First-principles data

Within ωB97M-V//ωB97X-D3(BJ), the gas-phase dissociation Cu(PMe3)⁺ → Cu⁺ + PMe3 (remark: not checked against measurements) is found to have a dissociation energy (T = 0 K) of 3.46 eV. ruthenium metal (Ru) (space group P6_3/mmc) (under uniaxial strain perpendicular to (11-20), in-plane lattice parameters fixed) was studied in DFT (r2SCAN) (remark: past the first instability in r2SCAN), where its σ_true (tension, ε = 12%) equals 40.9 GPa, its σ_true (tension, ε = 15%) equals 43.9 GPa, its σ_true (tension, ε = 18%) equals 45.0 GPa, its σ_true (tension, ε = 21%) equals 44.7 GPa and its σ_true (tension, ε = 24%) equals 43.3 GPa. Y,Ge-codoped polar orthorhombic (Pca2_1) Hf0.5Zr0.5O2 with Y on 6.25% and Ge on 3.12% of the cation sites and compensating vacancies on 1.56% of the O sites (stress-free, single Zr15Hf14Y2GeO63 special quasirandom structure, collective polarization reversal through the Pbcm intermediate with oxygen crossing the cation planes) was studied in r2SCAN+rVV10 (remark: this method missed its lab check; real films switch at far lower fields), where its Ec,int from the path's maximum slope, forward direction equals 17.3 MV/cm and its Ec,int from the path's maximum slope, backward direction equals 17.7 MV/cm. Within B3LYP-D4/C-PCM with no outer waters, [Mn(C2H3N3)(H2O)5]²⁺(aq) (octahedral, sextet, ligand bound by 1 ring N, protonated at ring N; ligand, in any protonation state: 1,2,4-triazole) is found to have a highest harmonic vibrational frequency of 3832 cm⁻¹. Within DFT (r2SCAN), an O atom (bonded to 2 In, 1 Ga and 1 Zn; to 1 In, 1 Ga and 1 Zn without the defect; 2.54 Å from the defect) at an O vacancy holding one H (charge -1; as H on metal; the missing O was bonded to 1 In, 1 Ga and 1 Zn; nearest metals In at 2.2 Å, In at 2.6 Å, Ga at 3.3 Å, Zn at 3.6 Å and Ga at 3.8 Å) in non-crystalline In–Ga–Zn oxide with [In]:[Ga]:[Zn] = 2:1:1 (remark: such values missed their lab check; a learned potential made the glass; it may ionize in a larger cell; metals trap two of the electrons, and in HSE06 such forms are almost never as stable as charge +1; includes a lasting rearrangement of the glass) is found to have a ¹⁷O C_Q of -3.40 MHz and an asymmetry ηQ of the quadrupole coupling tensor of 0.73. a polar Pca2_1 Hf0.5Zr0.5O2(001) slab between the (110) faces of two molybdenum electrodes shorted together (8 cation planes thick, ordered alloy, bcc Mo strained to fit the film, abrupt single-domain model, polarization counted from cubic fluorite, with 1/2 F added for each outermost cation at its top interface, at the top electrode) was studied in RPBE on r2SCAN+rVV10 geometries (remark: the same calculation in r2SCAN+rVV10 missed its lab check; includes any change in the interface's bonding), where its ferroelectric modulation of the electron barrier height (polarisation away from minus towards the electrode) equals -0.34 eV. Within hybrid DFT (HSE06), Mn on Si's site in diamond cubic Si (space group Fd-3m) is found to have a nearest-neighbour distance dNN of Mn (neighbour: Si), charge +1 of 2.46 Å, a Mn displacement from the ideal lattice site, charge state +1 of 0.10 Å, a nearest-neighbour distance dNN of Mn (neighbour: Si), charge 0 of 2.43 Å, a Mn displacement from the ideal lattice site, charge state 0 of 0.01 Å, a nearest-neighbour distance dNN of Mn (neighbour: Si), charge -1 of 2.41 Å and a Mn displacement from the ideal lattice site, charge state -1 of 0.04 Å. an isolated neutral Ne–Sn atom pair (lowest-energy electronic solution found, vs. two non-interacting atoms) was studied in scalar-relativistic PBE0 (remark: not checked against measurements), where its interaction energy at a separation of 1.1 Å equals 55.38 eV, its interaction energy at a separation of 1.2 Å equals 34.70 eV, its interaction energy at a separation of 1.3 Å equals 21.93 eV, its interaction energy at a separation of 1.4 Å equals 14.03 eV, its interaction energy at a separation of 1.5 Å equals 9.090 eV and its interaction energy at a separation of 1.6 Å equals 5.970 eV. a single Cl atom inserted into amorphous WN (in one cell, at the most stable site, with nearby atoms W 2.43, W 2.58, N 2.79 Å away, without zero-point energy) was studied in PBEsol on rescaled r2SCAN geometries (remark: not checked against measurements; a most stable site has a host atom moved to another place, and a lower one may have been missed; a learned potential made the glass), where its solution energy per atom at the energetically most favourable site, relative to Cl2(g) equals -0.17 eV. The (211) surface of tantalum trialuminide (Al3Ta) (space group I4/mmm) (outer planes as cut: Al/Al/Al/Ta at depths of 0.0/0.4/0.8/1.3 Å, axes: 3.8 × 3.8 × 8.6 Å) was studied in r2SCAN+rVV10//rev-vdW-DF2 (remark: not checked against measurements), where its specific surface energy (at mid-range chemical potentials) equals 2.00 J/m². The etch step *Ga + *OH + HI(g) → *Ga-I + H2O(g) (HI turning OH into H2O) on (OH + H)/GaN(10-10) (1 OH per top Ga site, 1 H per top N site) (0.99 nm² supercell) was studied in HSE06-D3(BJ)//r2SCAN+rVV10, where its calculated initial thin-slab band gap including surface states equals 3.84 eV, its E_HOMO − E_vac of the slab before reaction equals -7.14 eV, its vacuum-referenced lowest unoccupied eigenvalue of the slab prior to the step equals -3.30 eV, its calculated electronic gap of the thin product slab (surface states included, no gas-phase products present) equals 3.85 eV, its highest occupied energy level of the slab relative to vacuum after the reaction step and removal of any gaseous product equals -7.37 eV and its bottom of the slab's unoccupied states relative to vacuum at the end of the step, with any evolved gas removed equals -3.53 eV. gaseous GaMe2(NHMe) (name: dimethyl(methylamido)gallium) was studied in r2SCAN-D4//ωB97X-D3(BJ) (remark: not checked against measurements; the ion is at best metastable), where its adiabatic EA equals -0.16 eV and its VDE (anion) equals 0.56 eV.